LDA run on wurtzite CdSe (101̄0) (#186), 7.4 Å thin film finished: electron affinity χ = 4.58 eV [experiment: CdSe (hexagonal, P63mc): electron affinity 4.95 eV]
LDA run on Ge5Si (Cm), neutral Ge vacancy (next to 2 Ge and 2 Si), 30-atom cell (remark: doubtful) finished: total magnetic moment per cell = 0.017 μ_B
r2SCAN run on Ru₄GeSi₃ (#146) (remark: doubtful: it includes the strain energy of another functional's geometry) finished: heat of formation = -0.54 eV atom⁻¹
PBEsol run on MnCo (112̄0) (#187), 7.3 Å thin film (remark: doubtful) finished: mean distance to the closest neighbouring atom = 2.329 Å, film thickness (nucleus to nucleus) = 5.915 Å, separation of the closest pair of atoms = 2.311 Å
PBEsol run on InAs, (110)-oriented slab, t ≈ 9 Å, outermost As atoms replaced with N finished: computed lowest direct band-gap energy E_dir = 0.156 eV
PBE run on ZrTiSi4 (F222), neutral Ti-on-Zr antisite, 36-atom cell, from the pure elements (remark: doubtful: it includes the strain energy of another functional's geometry) finished: formation energy = -0.20 eV
HSE06 run on Cd₂Hg₂S₃Se (#156) finished: computed lowest direct band-gap energy E_dir = 0.853 eV
PBEsol run on rutile HfO₂ (001) (#136), 9.6 Å thin film finished: mean distance to the closest neighbouring atom = 1.973 Å, film thickness (nucleus to nucleus) = 8.107 Å, separation of the closest pair of atoms = 1.929 Å
r2SCAN run on SnGeSi₄O₁₂ (#5) finished: volume = 13.5 A^3/atom
PBE+D3(BJ) run on PbO (#31) finished: cell length a = 3.532 Å, unit-cell edge length b = 5.960 Å, cell length c = 3.603 Å, mass density = 9.772 g/cm³, mean distance to the closest neighbouring atom = 2.248 Å, average spacing between adjacent layers = 5.960 Å [experiment: PbO (phase not stated): density 9.35 g/cm³]
r2SCAN run on La₅YO₉ (#8), V_La (q = 0) center (site 1 of 5), 45-atom supercell, referenced to the pure elements finished: formation energy = 13.38 eV
PBEsol run on Sn₃S₂Se₄, two-dimensional structure finished: directional harmonic mean hole mass ⟨1/mh*⟩⁻¹ = 0.511 mₑ
PBEsol run on Li₂CdZnP₂ (112̄0) (#160), 8.4 Å thin film finished: electron affinity χ = 3.20 eV
PBE run on Ta₂O₅ (110) (#65), 7.4 Å thin film finished: mean distance to the closest neighbouring atom = 1.886 Å, film thickness (nucleus to nucleus) = 5.552 Å, separation of the closest pair of atoms = 1.832 Å
r2SCAN+rVV10 run on CuAlCr4S8 (I-4m2), Cd substituting for Cr, 1 in 8 finished: computed largest spacing between adjacent energy levels near the Fermi level = 0.394 eV, computed electronic gap between occupied and empty levels = 0.000 eV
LDA run on Mg₂GeSiN₄ (#7), C_N center (site 2 of 4), 1/16 substitution (remark: doubtful: it includes the strain energy of another functional's geometry) finished: substitution energy = 4.44 eV
r2SCAN+rVV10 run on HfGeSi₄N₈ (#82), Ge_Si (q = 0) center, 28-atom supercell, referenced to the pure elements (remark: doubtful: it includes the strain energy of another functional's geometry) finished: formation energy = 2.55 eV
r2SCAN+rVV10 run on TaC (#186) finished: density of states within about 0.4 eV of the Fermi energy = 0.320 states/eV per atom
PBE run on MgIn₅, (101̄0)-oriented slab, ~10 Å thick ({11-20} of the parent hexagonal lattice), outermost In replaced by Ag (remark: doubtful) finished: density of states within about 0.2 eV of the Fermi energy = 0.310 states/eV per atom
HSE06 run on CaMg2Bi2, (11-20) film, about 10 Å thick finished: electron affinity χ = 3.31 eV
PBEsol run on Ni2GeSi (Pmn21), (100) surface, 8.4 Å film finished: work function Φ = 4.81 eV
TPSS run on Ga3AlP3As (R3m), neutral Al vacancy, 32-atom cell, from the pure elements (remark: doubtful: it includes the strain energy of another functional's geometry) finished: formation energy = 4.47 eV
PBE run on Ge₃SiO₈ (#47) finished: cell length a = 2.854 Å, unit-cell edge length b = 6.236 Å, cell length c = 6.280 Å, mass density = 5.556 g/cm³, mean distance to the closest neighbouring atom = 1.864 Å, average bond length from Ge to its 6 closest atoms = 1.902 Å
HSE06 run on Al2CTe (R3m), neutral Al-on-Te antisite, 64-atom cell finished: computed electronic gap between occupied and empty levels = 0.000 eV, largest atomic spin magnetic moment = 0.009 μ_B